1. Ga on Ti's site in amorphous Ti35Al15N50, mean over sites: r²SCAN (remark: not checked against measurements; a learned potential made the glass) E_f of the substitutional defect relative to bulk Ga and bulk Ti 2.86 eV